DFT results

r2SCAN+rVV10 gives the reaction N-H* + MoO2Cl2 → N-MoO2Cl* + HCl on θ-TaN(0001) with 1 ML NH on the next-layer N sites (cell footprint 0.89 nm²) (remark: a structure isn't fully relaxed) a length of the new Mo-N bond in the product of 1.88 Å. r2SCAN+rVV10 predicts that the reaction N-H* + MoCl5 → N-MoCl4* + HCl on Si(100)-(2×1), with one NH2 and one H on each dimer, and every NH2 on the same side of the row (1.18 nm² cell) (remark: other bonds change too) has a length of the new Mo-N bond in the product of 1.90 Å. r2SCAN+rVV10 predicts that the reaction MoO2Cl2 → MoO2Cl* + Cl* on aminated monoclinic HfO2(001) with 3.8 × 10¹⁴ cm⁻² bridging NH2 and 3.8 × 10¹⁴ cm⁻² bridging OH (cell footprint 1.06 nm²) (remark: the slab has a lower form) has a length of the new Mo-N bond in the product of 2.09 Å and a length of the new Cl-Hf bond in the product of 2.61 Å.